When LiLa4AuO8 (Cmmm) (+3% uniaxial strain along [001]) is calculated with PET-OMat-S (machine-learned potential), the elastic strain energy is 9.275 meV per atom and the applied uniaxial stress (σ > 0 for tension) is 6.628 GPa.